Calculated properties

* (111) face of bare palladium, ordered monolayer of the phosphonic acid C12H27O3P (R-PO(OH)2 → RPO3H* + ½ H2, R = dodecyl), 3.81 molecules per nm², 1 per cell: optB88-vdW on rev-vdW-DF2 geometries (remark: not checked against measurements; r2SCAN+rVV10's magnetism here may be an artefact; noisy by about 0.05 eV) substrate work function before coating 5.58 eV
* β-Si3N4(0001) with 6.0 NH2 and 6.0 NH per nm², band of the Si-Cl stretch of Cl bonded to Si (one mode per cell) at the reacting site after the step N-H* + SiMe3Cl → N-SiMe2Cl* + CH4, 1.5 nm² cell: r2SCAN+rVV10 (remark: not checked against measurements; the product may have lower forms; less sure, as it couples to atoms that were held) absolute IR intensity A per cell (E-field perpendicular to the surface) 6.8 km/mol
* Al3Pt2 in P-3m1, isolated [10-10] nanowire with a diameter of 1.03 nm, made, 38 atoms per repeat, as Al22Pt16, 300 K, current along the wire: PBEsol on rescaled r2SCAN geometries (remark: not checked against measurements) G_ball (ΔE_F = -0.2 eV) 4.16 G₀, G_ball (ΔE_F = -0.1 eV) 4.88 G₀, G_ball (ΔE_F = +0.1 eV) 4.69 G₀, G_ball (ΔE_F = +0.2 eV) 4.25 G₀
* monoclinic HfO2, Ca–vacancy defect pair (Ca_Hf–V_O), on the O site with 3 Hf neighbours at a mean 2.08 Å, net spin 0 μB at charge +2 and 1 μB at charge +1, in a metastable form at charge +1: HISS (remark: one charge is never the lowest (negative U); such values missed their lab check) relaxation energy in charge state +2, from the equilibrium geometry of charge state +1 1.28 eV, Huang-Rhys parameter for charge state +2, from the relaxed geometry of charge state +1 42, effective harmonic phonon energy of the q = +2 potential energy curve in the +2/+1 configuration coordinate diagram 26 meV, relaxation energy in charge state +1, from the equilibrium geometry of charge state +2 1.24 eV, Huang-Rhys parameter for charge state +1, from the relaxed geometry of charge state +2 40, effective harmonic phonon energy of the q = +1 potential energy curve in the +2/+1 configuration coordinate diagram 26 meV